ordered Hg₀.₅Cd₀.₅S (space group Cm, No. 8), neutral mercury vacancy (site 2 of 3), relative to the pure elements, supercell of 36 atoms by r²SCAN (remark: doubtful: it includes the strain energy of another functional's geometry) => defect formation enthalpy ΔHf 3.06 eV
TiWTa4Al18 (space group Cmmm), neutral Al vacancy (next to 8 Al and 4 Ta), 48-atom cell, from the pure elements by MACE-MPA-0 (machine-learned potential) => defect formation enthalpy ΔHf 2.14 eV